{"compound": "Si2Te", "space_group": "Cmcm, no. 63", "system": "(010) facet", "method": "r2SCAN+D4", "E_vac − E_F [eV]": 4.10}
{"compound": "InSZr3", "space_group": "Cmcm, no. 63", "method": "r2SCAN", "G [GPa]": 51, "Young's modulus [GPa]": 134}
{"compound": "Sc3Te", "space_group": "Cmcm, no. 63", "system": "(131) facet", "method": "r2SCAN", "E_vac − E_F [eV]": 3.34}
{"compound": "InOTi3", "space_group": "Cmcm, no. 63", "system": "(130) facet", "method": "r2SCAN", "surface energy σ [J/m^2]": 1.57}
{"compound": "rhodonite (MnO3Si)", "space_group": "P-1, no. 2", "system": "(01-1) facet", "method": "r2SCAN+U", "surface energy σ [J/m^2]": 0.68}
{"compound": "CuZr7O16", "space_group": "P1", "method": "PBE0", "remark": "the magnetic order is undecided", "total magnetic moment per atom [μB per atom]": 0.00}
{"compound": "Zn2SeS", "space_group": "P-4m2", "method": "G0W0@r2SCAN (with r2SCAN's spin-orbit coupling added)", "computed G0W0+SOC direct band gap [eV]": 3.01, "computed difference between the direct and fundamental band gaps (G0W0+SOC) [eV]": 0.00}
{"compound": "TaNbC2", "space_group": "R-3m", "method": "r2SCAN", "total magnetic moment per atom [μB per atom]": 0.00}